First-principles data

According to HSE06 on r2SCAN geometries, bulk InN (P63mc) in which tellurium occupies 6.25% of the nitrogen positions (impurity density 2.0×10²¹ cm⁻³) (periodic array of neutral dopants, at the undoped r2SCAN lattice, no spin-orbit coupling) (remark: not checked against measurements) has a Fermi level relative to the conduction band minimum of 2.055 eV.

At the DFT-HSE06 level, the point defect Fe_Ga in cubic GaAl3P4 (P-43m) (an ordered alloy) (remark: this method missed its lab check on levels) shows a ZPL energy for electron capture by the 0 charge state of 1.29 eV, an E_rel (e⁻ capture at q = 0) of 0.13 eV, an emission peak energy for radiative electron capture in charge state 0 of 1.15 eV and a free-to-bound emission linewidth at 300 K (electron capture in charge state 0) of 0.20 eV.

According to optB88-vdW//rev-vdW-DF2, the reaction Si2H6* → 2 SiH3* on Si-terminated IrSi(011) (axes b < a < c) precovered with 5.1 F per nm² (1.57 nm² cell) (remark: the same calculation in rev-vdW-DF2 missed its lab check on clean surfaces' barriers; only an estimate, as no saddle converged; further bonds break past the saddle) has a reverse reaction barrier with respect to separately adsorbed products of 2.95 eV.

According to harmonic transition-state theory on rev-vdW-DF2, AlH(CH3)2* → AlH(CH3)* + CH3* over Al3Sc(111) terminated by Al and Sc, cyclopentadienyl precoverage 3.0 nm⁻² (2.03 nm² cell) (remark: this method missed its lab check on clean surfaces' barriers; the surface itself rearranges; may include a further rebuilding of the surface) has a log10 of the forward rate constant in s⁻¹ at 200 °C of 4.6, a log10 of the forward rate constant in s⁻¹ at 300 °C of 5.9, a log10 of the forward rate constant in s⁻¹ at 400 °C of 6.8, a log10 of the reverse rate constant in s⁻¹ at 300 °C, per site at unit coverages of 4.2 and a log10 of the unblocked reaction probability per gas-surface encounter at 300 °C (no blocking by the layer) of -1.7.

At the DD-PBE0 on HSE06 geometries level, a nearest-neighbor V_O–Ga_Hf pair in HZO (Pc) (polar orthorhombic phase, Hf and Zr in alternate (001) planes, charge 0, spin 1/2, on the O site with 2 Hf and 1 Zr at a mean 2.11 Å, about C1 symmetry, nucleus: Zr with 6 O at 2.01 to 2.19 Å, 3.98 Å from the atom with the most spin) (remark: this charge is never the stable one) shows a ⁹¹Zr nuclear quadrupole coupling constant (NQCC) of -73.5 MHz and a net spin within the atom's Voronoi cell of 0.070 electrons.

At the DFT-HSE06 level, the point defect Ni_i in monoclinic hafnium oxide (P2_1/c) (net spin 1 μB at charge -1 and 0 μB at charge -2) (remark: one charge is never the lowest (negative U)) shows a mass-weighted displacement ΔQ between charge states -1 and -2 of 6.73 amu^½ Å and a maximum atomic displacement between charge states -1 and -2 of 0.76 angstrom.

According to r2SCAN+rVV10, a tetragonal P4mm KNbO3(001) ferroelectric capacitor with V(001) electrodes under short-circuit boundary conditions (17 cation planes thick, ending in KO, bcc V strained to fit the film, started as one domain, polarity named as it started, planes counted from the interface that the polarization points away from) (remark: not checked against measurements; the electrode is strained by up to 5.8%; the film split into two opposed domains, so its polarization and field are only means) has a N(E_F) in cation plane 13 of 0.0088 per eV per cation, a N(E_F) in cation plane 14 of 0.55 per eV per cation, a N(E_F) in cation plane 15 of 0.0067 per eV per cation, a N(E_F) in cation plane 16 of 0.55 per eV per cation and a N(E_F) in cation plane 17 of 0.029 per eV per cation.

According to HSE06 on r2SCAN geometries, an O atom (bonded to 4 Zn; 2.34 Å from the defect) at an O vacancy holding two H (charge +2; as one H on metal and a hydroxyl; the missing O was bonded to 1 In and 3 Zn; nearest metals In at 1.9 Å, Zn at 2.2 Å, Zn at 2.2 Å, Zn at 2.3 Å and In at 3.3 Å) in non-crystalline In-Zn oxide of metal composition In:Zn = 1:3 (remark: such values missed their lab check; a learned potential made the glass) has an electric quadrupole coupling constant C_Q of the O-17 nucleus of -2.10 MHz.

According to DFT-HSE06, N on O's site in a stack of monoclinic HfO2(010) between TiN(001) electrodes with 7.5 more O per nm² (4.5 Å from the electrode's outer plane at interface 1, in the monoclinic HfO2, at a site bonded to 3 Hf, 9.4×10¹³ per cm²) (remark: one site in one model) has a charge state at the electrode Fermi level of -1 e, an electron transfer to the electrode from the defect (QTAIM/Bader), number of electrons of -0.37, a d_min of the N atom (bond to Hf) of 2.020 angstrom and a net atomic charge of N from Bader analysis of -1.73 e.

At the r2SCAN+rVV10 level, the reaction Sb(CH3)3(g) → Sb(CH3)2* + CH3* (dissociative adsorption; Sb(CH3)2 goes to the Si rest atom and CH3 to the Si adatom) at an adatom and the nearest rest atom (bare Si and bare Si) on clean Si(111)-2×2 with adatoms (1.54 nm² cell) (remark: not checked against measurements; the path was followed in a higher electronic state; the surface has already gained unpaired spins) shows an adsorption energy before reaction (negative if bound) of -1.14 eV.

According to r2SCAN + one-dimensional multiphonon theory with HSE06 coupling, Cu on La's site in hexagonal La2O3 (P-3m1) (net spin 0 μB at charge 0 and 1 μB at charge -1) (remark: it has rearranged away from the named sites; the host also self-traps holes; other routes probably dominate; such values missed their lab check badly, and real capture can be far faster) has a direct nonradiative multiphonon hole capture cross section at T = 300 K, initial charge state -1 of 5.4e-15 cm².

At the r2SCAN with a full core hole level, an O atom (neighbours Ga at 1.85 Å (which has 4 O), Ga at 1.87 Å (4 O), Ga at 1.97 Å (5 O)) (the lower in binding energy of 2 such) in non-crystalline Ga-Zn oxide of metal composition Ga:Zn = 2:1 (defect-free, quenched sample 3, 1 eV broadening, energy scale calibrated to ZnO's measured peak) (remark: not checked against measurements; a learned potential made the glass) shows an O K-edge σ_abs at peak 1 of 2 of 1.04 Mb and an oxygen K-edge photoabsorption cross section at peak 2 of 2 of 1.11 Mb.

At the DFT-HSE06 level, the point defect Zn_Al in aluminum nitride (charge 0, spin 1/2, about C3v symmetry, nucleus: Zn with 4 N at 1.97 to 2.23 Å, part of the defect, 2.23 Å from the atom with the most spin) shows a zinc-67 nuclear quadrupole coupling constant (NQCC) of 54.9 MHz, an electric field gradient asymmetry parameter of 0.00, a net spin within the atom's Voronoi cell of 0.046 electrons, a spin-up minus spin-down s occupation in the atom's PAW sphere of -0.011 electrons, a p-projected spin magnetization within the atom's PAW sphere of 0.015 electrons and an integrated d spin density inside the atomic PAW sphere of 0.044 electrons.

At the DFT-r2SCAN level, interstitial O near the interface of Al2O3 on Si(001) (0.6 Å into the Si from interface 2, the lower (001) face of Si against Al2O3, bonded to 2 Si at charge 0, bonded to 2 Al at charge -2, Fermi level at the VBM of Si, against O2 molecules) (remark: one site in one model; not converged with the cell's size; its depth differs with its charge; not checked against measurements) shows a formation energy, charge state -2 of -1.62 eV.

At the transition-state theory on r2SCAN+rVV10 level, the reaction Al-O-H* + SiCl4 → Al-O-SiCl3* + HCl (next cycle's ligand exchange; following O-H* + AlMe3 → O-AlMe2* + CH4 and then O-AlMe2* + H2O → O-AlMe(OH)* + CH4 and then O-AlMe(OH)* + H2O → O-Al(OH)2* + CH4; the grafted Al is bonded to one O and one OH of the surface) on (101) face of α-cristobalite (SiO2) bearing 4.9 single silanols (≡Si–OH) per square nanometre (1.63 nm² cell) (remark: this method missed its lab check on barriers; a barrierless path may exist; the starting surface has a lower form) shows a log_10 k(300 °C) for barrier crossing by the adsorbed reactant (k in s⁻¹) of 8.8 and a log_10 k(400 °C) for barrier crossing by the adsorbed reactant (k in s⁻¹) of 9.2.

At the rev-vdW-DF2 level, Rh(CH2CHCH2)(CO)2/RhSi(011) (MnP-type, b < a < c setting, Si-terminated) with 7.6 Cl/nm² preadsorbed (1.58 nm² cell) (remark: this method missed its lab check on clean surfaces; the layer rearranges into a higher form than its reference, and a lower one may exist) shows an energy of adsorption (negative = exothermic) of -1.24 eV and a coverage-induced change in adsorption energy from the clean surface (positive if weaker) of 1.59 eV.

At the rev-vdW-DF2 level, CH4 on H-covered Co(0001) (θ_H = 1 ML, fcc hollows) (coverage 1.19 per nm², intact) (remark: not checked against measurements) shows an adsorption energy, defined as E(adsorbate/surface) − E(surface) − E(free adsorbate) of -0.13 eV.

At the optB88-vdW//rev-vdW-DF2 level, the decomposition of surface-bound HCOOH to surface-bound CHOH and O on Ru(0001) with 2.9 coadsorbed CH2CHCH2 per nm² (1.02 nm² cell) (remark: the same calculation in rev-vdW-DF2 missed its lab check on clean surfaces' barriers) shows an activation energy from the adsorbed reactant of 0.72 eV and an E_TS(covered) − E_TS(clean), both relative to the gas phase of 0.06 eV.

At the LAK on r2SCAN geometries level, an O atom (bonded to 1 In, 2 Ga and 1 Zn at 1.89 to 2.13 Å) in amorphous In-Ga-Zn-O (In:Ga:Zn = 3:2:1) (defect-free, quenched sample 8) (remark: such values missed their lab check; a learned potential made the glass) shows an electric quadrupole coupling constant C_Q of the O-17 nucleus of -2.58 MHz.

At the LAK on r2SCAN geometries level, an O atom (neighbours Ga at 1.81 Å (which has 4 O), Ga at 1.83 Å (5 O), Zn at 2.12 Å (5 O); 2.91 Å from the defect) at an O vacancy holding one H (charge +1; as H on metal; the missing O was bonded to 3 Ga; nearest metals Ga at 1.7 Å, Ga at 2.7 Å, Ga at 2.8 Å, Ga at 3.1 Å and Ga at 3.4 Å) in non-crystalline Ga-Zn oxide of metal composition Ga:Zn = 5:1 (remark: such values missed their lab check; a learned potential made the glass) shows an electric quadrupole coupling constant C_Q of the O-17 nucleus of -4.86 MHz and a quadrupolar asymmetry parameter η_Q of 0.82.

According to HSE06 (partly with r2SCAN force constants) + T-matrix and Boltzmann transport, the point defect S_O in rutile tin dioxide (P4_2/mnm) (neutral, 1e20 defects/cm³) (remark: the same calculation in r2SCAN missed its lab check) has an average phonon-defect scattering rate at 1.5 THz of 0.80 ns⁻¹, an average phonon-defect scattering rate at 2 THz of 3.6 ns⁻¹, an average phonon-defect scattering rate at 3 THz of 71 ns⁻¹, an average phonon-defect scattering rate at 4 THz of 48 ns⁻¹, an average phonon-defect scattering rate at 6 THz of 56 ns⁻¹ and an average phonon-defect scattering rate at 8 THz of 77 ns⁻¹.

According to DFT-r2SCAN, an O vacancy near the polar 4H-SiC/SiO2 interfaces (model 3) (0.6 Å into the amorphous SiO2 from interface 2, the C face, (000-1), of 4H-SiC against SiO2, at a site bonded to 1 C + 1 Si, Fermi level at the VBM of 4H-SiC, against O2 molecules) (remark: one site in one model; not checked against measurements) has a formation energy, charge state +1 of 4.06 eV.

At the DFT-HSE06 level, the point defect Pd_Hf in tetragonal hafnium silicate (I4_1/amd) (remark: this charge state isn't settled) shows a nearest-neighbour Pd–O distance, charge state -2 of 2.16 angstrom, an off-center distance of the Pd dopant, charge state -2 of 0.02 angstrom, a nearest-neighbour Pd–O distance, charge state -3 of 2.22 angstrom and an off-center distance of the Pd dopant, charge state -3 of 0.01 angstrom.

According to r2SCAN+rVV10 + harmonic transition-state theory on rescaled r2SCAN geometries and vibrations, migration of the C interstitial in hexagonal niobium disilicide (P6_222) (in the fastest direction, within the (001) plane) (remark: not checked against measurements) has a base-10 logarithm of the diffusivity D (m²/s) at 100 °C of -21.3, a base-10 logarithm of the diffusivity D (m²/s) at 400 °C of -14.6, a base-10 logarithm of the diffusivity D (m²/s) at 800 °C of -11.5, an activation energy for diffusion from the Arrhenius slope at 400 °C of 1.12 eV and a log₁₀ of the diffusivity prefactor in m²/s at 400 °C of -6.3.